## Sb–S glass (40 at.% Sb and 60 at.% S)
r2SCAN+rVV10 results
remark: a learned potential made the glass
mean Born effective charge (BEC) on sulfur atoms: -2.14 e
mean Born effective charge (BEC) on antimony atoms: 3.21 e

## Si0.46Al0.31Mg0.23O1.615 glass
r2SCAN+rVV10 results
remark: a learned potential made the glass
mass per unit volume: 2.681 g/cm3
modulus of elasticity in tension: 94.658 GPa
cation coordination number (mean): 4.322
bond length averaged over all bonds: 1.787 Å
energy of formation ΔE_f: -3.043 eV atom⁻¹

## La–O glass (40 at.% La and 60 at.% O), N_i center, site average at E_F = E_v, μ from the N2 molecule
r²SCAN results
remark: the same calculation in HSE06 failed its lab check; a learned potential made the glass
formation energy of the defect with charge +1: 1.31 eV
formation energy of the defect with charge 0: 2.57 eV
formation energy of the defect with charge -1: 4.10 eV
formation energy of the defect with charge -2: 6.42 eV
formation energy of the defect with charge -3: 8.10 eV

## In0.19Sb0.49Te0.32 glass
r2SCAN+rVV10 results
remark: a learned potential made the glass
harmonic c_V at 500 K: 0.202 J/g·K
harmonic c_V at 600 K: 0.203 J/g·K

## Si0.37Se0.63 glass
r2SCAN+rVV10 results
remark: a learned potential made the glass; this method failed its lab check; its conductivities tend to be low
κ_AF at 100 K: 0.135 W/(m·K)
κ_AF at 150 K: 0.152 W/(m·K)
κ_AF at 200 K: 0.162 W/(m·K)
κ_AF at 250 K: 0.168 W/(m·K)
κ_AF at 400 K: 0.177 W/(m·K)
κ_AF at 500 K: 0.180 W/(m·K)

## Ge0.26Si0.18Te0.19Se0.37 glass
r2SCAN+rVV10 results
remark: a learned potential made the glass
electronic dielectric constant: 8.73
ε(0): 14.0

## Zn0.77In0.13W0.1O1.265 glass
r²SCAN results
remark: a learned potential made the glass
ε_s: 14.833

## Zn0.79Ge0.21O1.21 glass
r2SCAN+rVV10 results
remark: a learned potential made the glass
harmonic c_V at 100 K: 0.236 J/g·K
harmonic c_V at 150 K: 0.332 J/g·K
harmonic c_V at 200 K: 0.404 J/g·K
harmonic c_V at 250 K: 0.458 J/g·K
harmonic c_V at room temperature: 0.497 J/g·K
harmonic c_V at 400 K: 0.547 J/g·K

## AlBOxNy glass (Al:B = 69:31, O:N = 72:28)
r2SCAN with HSE06's shift results
remark: a learned potential made the glass
computed Tauc bandgap E_g: 5.289 eV
RI at 633 nm: 1.754

## Ni–W glass (50 at.% Ni and 50 at.% W)
r²SCAN results
remark: a learned potential made the glass; this method failed its lab check
combined electronic and vibrational thermal conductivity at 100 K: 2.26 W/(m·K)
combined electronic and vibrational thermal conductivity at 150 K: 3.22 W/(m·K)
combined electronic and vibrational thermal conductivity at 200 K: 4.14 W/(m·K)
combined electronic and vibrational thermal conductivity at 250 K: 5.04 W/(m·K)
combined electronic and vibrational thermal conductivity at 400 K: 7.74 W/(m·K)
combined electronic and vibrational thermal conductivity at 500 K: 9.55 W/(m·K)

## SiZrAlCaOxNy glass (Si:Zr:Al:Ca = 67:17:9:7, O:N = 72:28)
r2SCAN+rVV10 results
remark: a learned potential made the glass
Cahill-Watson-Pohl minimum thermal conductivity at room temperature: 1.2 W/(m·K)
Cahill–Pohl κ_min in the high-temperature limit: 1.5 W/(m·K)
longitudinal speed of sound: 6.77 km s⁻¹
transverse sound velocity: 3.83 km s⁻¹

## C-H-Si glass (37 at.% H and 11 at.% Si, balance C, ρ = 1.723 g/cm³)
r2SCAN+rVV10 results
remark: a learned potential made the glass; this method failed its lab check; its conductivities tend to be low
κ_AF at 100 K: 0.313 W/(m·K)
κ_AF at 150 K: 0.452 W/(m·K)
κ_AF at 200 K: 0.556 W/(m·K)
κ_AF at 250 K: 0.636 W/(m·K)
κ_AF at 400 K: 0.782 W/(m·K)
κ_AF at 500 K: 0.836 W/(m·K)

## Ni0.57Zn0.43 glass
r²SCAN results
remark: a learned potential made the glass; some cells are partly ordered; this method failed its lab check
combined electronic and vibrational thermal conductivity at 100 K: 3.87 W/(m·K)
combined electronic and vibrational thermal conductivity at 150 K: 5.59 W/(m·K)
combined electronic and vibrational thermal conductivity at 200 K: 7.20 W/(m·K)
combined electronic and vibrational thermal conductivity at 250 K: 8.74 W/(m·K)
combined electronic and vibrational thermal conductivity at 400 K: 13.2 W/(m·K)
combined electronic and vibrational thermal conductivity at 500 K: 16.0 W/(m·K)

## amorphous Ge39Sb19Te22Se20
r2SCAN+rVV10 results
remark: a learned potential made the glass
harmonic c_V at 500 K: 0.258 J/g·K
harmonic c_V at 600 K: 0.259 J/g·K

## As0.32Se0.68 glass
a learned potential results
density (d): 4.240 g/cm3
total atom concentration: 32.872 atoms/nm³
mean coordination number (MCN): 2.324

## amorphous Si73Mg27 oxynitride with 69% N
r2SCAN+rVV10 results
remark: a learned potential made the glass
harmonic c_V at 100 K: 0.211 J/g·K
harmonic c_V at 150 K: 0.375 J/g·K
harmonic c_V at 200 K: 0.520 J/g·K
harmonic c_V at 250 K: 0.642 J/g·K
harmonic c_V at room temperature: 0.744 J/g·K
harmonic c_V at 400 K: 0.892 J/g·K

## Co0.5Fe0.36B0.14 glass
r²SCAN results
remark: a learned potential made the glass
harmonic c_V at 100 K: 0.230 J/g·K
harmonic c_V at 150 K: 0.324 J/g·K
harmonic c_V at 200 K: 0.378 J/g·K
harmonic c_V at 250 K: 0.410 J/g·K
harmonic c_V at room temperature: 0.430 J/g·K
harmonic c_V at 400 K: 0.453 J/g·K

## Ge0.47Se0.21S0.32 glass
r2SCAN+rVV10 results
remark: a learned potential made the glass
harmonic c_V at 100 K: 0.251 J/g·K
harmonic c_V at 150 K: 0.314 J/g·K
harmonic c_V at 200 K: 0.348 J/g·K
harmonic c_V at 250 K: 0.367 J/g·K
harmonic c_V at room temperature: 0.379 J/g·K
harmonic c_V at 400 K: 0.391 J/g·K

## AlSiOxNy glass (Al:Si = 65:35, O:N = 57:43)
r2SCAN with HSE06's shift results
remark: a learned potential made the glass
computed Tauc bandgap E_g: 4.909 eV
RI at 633 nm: 1.828

## amorphous Al38Ca34Si28 oxide
r2SCAN with HSE06's shift results
remark: a learned potential made the glass
computed Tauc bandgap E_g: 6.090 eV
RI at 633 nm: 1.638

## SiLaOxNy glass (Si:La = 81:19, O:N = 84:16)
r2SCAN+rVV10 results
remark: a learned potential made the glass
mean Born effective charge (BEC) on lanthanum atoms: 3.85 e
mean Born effective charge (BEC) on nitrogen atoms: -2.18 e
mean Born effective charge (BEC) on oxygen atoms: -1.85 e
mean Born effective charge (BEC) on silicon atoms: 3.24 e

## AlSiOxNy glass (Al:Si = 50:50, O:N = 94:6)
r2SCAN+rVV10 results
remark: a learned potential made the glass
mean Born effective charge (BEC) on aluminum atoms: 2.72 e
mean Born effective charge (BEC) on nitrogen atoms: -2.04 e
mean Born effective charge (BEC) on oxygen atoms: -1.72 e
mean Born effective charge (BEC) on silicon atoms: 3.19 e

## Hf0.54Si0.2Ta0.14Nb0.12O2.13 glass
r²SCAN results
remark: a learned potential made the glass
ε_s: 16.531

## Ti0.45Ta0.38Ba0.17O2.02 glass
r2SCAN+rVV10 results
remark: a learned potential made the glass
electronic dielectric constant: 4.44
ε(0): 23.3

## Hf0.93La0.07O1.965 glass
r2SCAN+rVV10 results
remark: a learned potential made the glass; this method failed its lab check; its conductivities tend to be low
κ_AF at 100 K: 0.427 W/(m·K)
κ_AF at 150 K: 0.583 W/(m·K)
κ_AF at 200 K: 0.702 W/(m·K)
κ_AF at 250 K: 0.788 W/(m·K)
κ_AF at 400 K: 0.927 W/(m·K)
κ_AF at 500 K: 0.970 W/(m·K)

## amorphous Zr36Hf26Nb23Al15 oxide
r2SCAN+rVV10 results
remark: a learned potential made the glass
harmonic c_V at 100 K: 0.155 J/g·K
harmonic c_V at 150 K: 0.243 J/g·K
harmonic c_V at 200 K: 0.313 J/g·K
harmonic c_V at 250 K: 0.367 J/g·K
harmonic c_V at room temperature: 0.406 J/g·K
harmonic c_V at 400 K: 0.457 J/g·K

## Hf–O glass (33.3 at.% Hf and 66.7 at.% O), Al_Hf center, mean of the individual site values
HSE06 results
remark: this method missed its lab check; a learned potential made the glass; only 3 of 6 sites gave a value
E_vert(0→-1) referenced to the valence band maximum: 2.86 eV
vertical transition level (0 → -1), depth below the conduction band minimum: 2.79 eV

## Si-H-N glass (33 at.% H and 23 at.% N, balance Si, ρ = 2.417 g/cm³)
r2SCAN+rVV10 results
remark: a learned potential made the glass
cell pressure: 5.3 GPa

## Mo0.63Si0.37 glass
r²SCAN results
remark: a learned potential made the glass
KG electrical resistivity at room temperature: 166 uOhm cm

## amorphous Ta62La38 oxide
r2SCAN+rVV10 results
remark: a learned potential made the glass
electronic dielectric constant: 4.23
ε(0): 21.5

## Zr0.91Y0.09O1.955 glass
r2SCAN with HSE06's shift results
remark: a learned potential made the glass
computed Tauc bandgap E_g: 5.088 eV
RI at 633 nm: 2.192

## Ge0.08Sb0.31Te0.31Se0.3 glass
r2SCAN with HSE06's shift results
remark: a learned potential made the glass
RI at 1550 nm: 3.928